Computed values

When C on O's site next to interstitial Na in α-quartz SiO2 [P3221] (in its lowest form at each charge) is calculated with HSE (remark: not checked against measurements), the relaxation volume in charge state 0 is 23.6 Å^3. We ran HSE on a Sn–vacancy defect pair (Sn_In–V_P) in zinc-blende indium phosphide [F-43m] (ground-state configuration in each charge state) and found that its Ω_rel for q = +2 with EF at the valence-band maximum is 7.6 Å^3, its relaxation volume in charge state +2 with the Fermi level at the conduction band minimum is 36.0 Å^3, its gradient of formation energy against tensile biaxial strain, (001) plane, charge +2, p-type limit (EF at VBM) is -31 meV/%, its minimum ∂E_form/∂ε over orientations, uniaxial tension along [110] with lateral relaxation, charge state +2, Fermi level at Ev is -16 meV/% and its maximum strain derivative of the defect formation energy over orientations, uniaxial tension along [110], charge state +2, Fermi level at the VBM is -14 meV/%. When F on O's site next to Li on Be's site in wurtzite BeO [P63mc] (in its lowest form at each charge) is calculated with DD-r2SCAN (remark: not checked against measurements), the relaxation volume in charge state 0 is 4.9 Å^3, the biaxial strain coefficient of the formation energy, (001) plane, tensile strain positive, charge state q = 0 is -127 meV/%, the dE_f/dε for uniaxial stress ∥ [100] (ε > 0 in tension, q = 0, min. over orientations) is -54 meV/% and the strain derivative of the defect formation energy for uniaxial stress along [100] (tensile strain positive), charge state 0, maximum over defect orientations is -45 meV/%. When a S interstitial (S_i) in hexagonal tungsten carbide [P-6m2] (energetically most favorable site, S dislodges C and takes its place, 6 W and 9 C around S, host C moved off regular sites) is calculated with r²SCAN (remark: rough, from a coarse k-mesh), the Ω_rel is 16.0 Å^3. We ran r²SCAN on a S interstitial (S_i) in cubic calcium fluoride [Fm-3m] (most stable configuration on the diffusion path) (remark: a rival form or path lies close; not checked against measurements) and found that its Ω_rel for q = +2 with EF at the valence-band maximum is 28.7 Å^3 and its relaxation volume in charge state +2 with the Fermi level at the conduction band minimum is 50.3 Å^3. We ran DD-r2SCAN on an Y–Y defect pair (Y_Hf–Y_Zr) in HZO [Pc] (chemically ordered alloy, most stable configuration at every charge state) (remark: the pair may not be bound; not checked against measurements) and found that its Ω_rel for q = -2 with EF at the valence-band maximum is 14.7 Å^3, its relaxation volume in charge state -2 with the Fermi level at the conduction band minimum is 10.4 Å^3, its gradient of formation energy against tensile biaxial strain, (001) plane, charge -2, p-type limit (EF at VBM) is -261 meV/% and its ∂E_form/∂ε for [100] uniaxial loading with free lateral relaxation, tensile strain positive, charge -2, Fermi energy at the VBM is -24 meV/%. We ran r²SCAN on In on the As site (In_As) in CuAu-I ordered InGaAs2 (chemically ordered alloy, most stable configuration at every charge state) (remark: not checked against measurements) and found that its relaxation volume in charge state 0 is 11.0 Å^3, its biaxial strain coefficient of the formation energy, (001) plane, tensile strain positive, charge state q = 0 is 39 meV/%, its minimum strain derivative of the defect formation energy over orientations, uniaxial tension along [100] of the tetragonal cell, charge state 0 is -72 meV/% and its maximum strain derivative of the defect formation energy over orientations, uniaxial tension along [100] of the tetragonal cell, charge state 0 is 111 meV/%. We ran r²SCAN on a Ca–Si defect pair (Ca_Y–Si_Y) in cubic yttria (ground-state configuration in each charge state) (remark: the pair may not be bound; not checked against measurements) and found that its Ω_rel for q = -2 with EF at the valence-band maximum is 3.4 Å^3, its relaxation volume in charge state -2 with the Fermi level at the conduction band minimum is -5.3 Å^3, its minimum dE_f/dε over defect orientations for biaxial tensile strain in the (001) plane, q = -2, EF at the VBM is -52 meV/%, its max. slope of formation energy vs. (001) biaxial tensile strain across orientational variants of the defect, q = -2, EF = VBM is -17 meV/%, its minimum ∂E_form/∂ε over orientations, uniaxial tension along [110] with lateral relaxation, charge state -2, Fermi level at Ev is -82 meV/% and its maximum strain derivative of the defect formation energy over orientations, uniaxial tension along [110], charge state -2, Fermi level at the VBM is 63 meV/%. When Hf on Al's site next to Zr on Al's site in wurtzite AlN [P63mc] (in its lowest form at each charge) is calculated with HSE (remark: not checked against measurements), the relaxation volume in charge state 0 is 17.5 Å^3, the biaxial strain coefficient of the formation energy, (001) plane, tensile strain positive, charge state q = 0 is -518 meV/% and the formation energy change per unit tensile strain under [100] uniaxial stress, defect charge 0 is -184 meV/%. When a Hf–H defect pair (Hf_Al–H_i) in θ-aluminum oxide [C2/m] (ground-state configuration in each charge state) is calculated with HSE (remark: not checked against measurements), the relaxation volume in charge state 0 is 14.0 Å^3, the biaxial strain coefficient of the formation energy, (001) plane, tensile strain positive, charge state q = 0 is -322 meV/% and the formation energy change per unit tensile strain under [100] uniaxial stress, defect charge 0 is -101 meV/%. When Mn on W's site next to a vacancy of W in W [Im-3m] (in the lowest form on its migration path) is calculated with GGA-PBEsol (remark: this method missed its lab check), the Ω_rel is -9.3 Å^3. We ran r²SCAN on a Ca–vacancy defect pair (Ca_Zr–V_O) in monoclinic zirconium dioxide (ground-state configuration in each charge state) (remark: not checked against measurements) and found that its Ω_rel for q = -2 with EF at the valence-band maximum is 8.0 Å^3, its relaxation volume in charge state -2 with the Fermi level at the conduction band minimum is 7.7 Å^3, its gradient of formation energy against tensile biaxial strain, (001) plane, charge -2, p-type limit (EF at VBM) is -137 meV/% and its ∂E_form/∂ε for [100] uniaxial loading with free lateral relaxation, tensile strain positive, charge -2, Fermi energy at the VBM is -106 meV/%. When a Mo–O defect pair (Mo_In–O_i) in bixbyite indium(III) oxide [Ia-3] (ground-state configuration in each charge state) is calculated with DD-r2SCAN (remark: not checked against measurements), the Ω_rel for q = +3 with EF at the valence-band maximum is 6.4 Å^3, the relaxation volume in charge state +3 with the Fermi level at the conduction band minimum is 23.5 Å^3, the minimum dE_f/dε over defect orientations for biaxial tensile strain in the (001) plane, q = +3, EF at the VBM is -101 meV/%, the max. slope of formation energy vs. (001) biaxial tensile strain across orientational variants of the defect, q = +3, EF = VBM is -37 meV/%, the minimum ∂E_form/∂ε over orientations, uniaxial tension along [110] with lateral relaxation, charge state +3, Fermi level at Ev is -65 meV/% and the maximum strain derivative of the defect formation energy over orientations, uniaxial tension along [110], charge state +3, Fermi level at the VBM is -1 meV/%. We ran DD-r2SCAN on a Be–Ga defect pair (Be_Si–Ga_Si) in 4H-silicon carbide [P6_3mc] (ground-state configuration in each charge state) (remark: the spin is unsure; not checked against measurements) and found that its relaxation volume in charge state 0 is 3.7 Å^3, its biaxial strain coefficient of the formation energy, (001) plane, tensile strain positive, charge state q = 0 is -15 meV/%, its dE_f/dε for uniaxial stress ∥ [100] (ε > 0 in tension, q = 0, min. over orientations) is -54 meV/% and its strain derivative of the defect formation energy for uniaxial stress along [100] (tensile strain positive), charge state 0, maximum over defect orientations is 78 meV/%. We ran r²SCAN on a W interstitial (W_i) in sinoite (disilicon dinitride oxide) (most stable configuration on the diffusion path) (remark: not checked against measurements) and found that its Ω_rel for q = +2 with EF at the valence-band maximum is -2.5 Å^3 and its relaxation volume in charge state +2 with the Fermi level at the conduction band minimum is 18.8 Å^3. We ran DD-r2SCAN on an Al–Ga defect pair (Al_Mg–Ga_Mg) in periclase (magnesium oxide) (ground-state configuration in each charge state) (remark: the pair may not be bound; not checked against measurements) and found that its Ω_rel for q = +2 with EF at the valence-band maximum is -2.7 Å^3, its relaxation volume in charge state +2 with the Fermi level at the conduction band minimum is 18.0 Å^3, its minimum dE_f/dε over defect orientations for biaxial tensile strain in the (001) plane, q = +2, EF at the VBM is 38 meV/%, its max. slope of formation energy vs. (001) biaxial tensile strain across orientational variants of the defect, q = +2, EF = VBM is 45 meV/%, its minimum ∂E_form/∂ε over orientations, uniaxial tension along [110] with lateral relaxation, charge state +2, Fermi level at Ev is 11 meV/% and its maximum strain derivative of the defect formation energy over orientations, uniaxial tension along [110], charge state +2, Fermi level at the VBM is 25 meV/%.